ωB97M-V//ωB97X-D3(BJ) run on the gas-phase dissociative electron attachment e⁻ + Al(nPr)Cl → Al(nPr) + Cl⁻ (remark: not checked against measurements) finished: thermodynamic threshold (T = 0 K) = 0.02 eV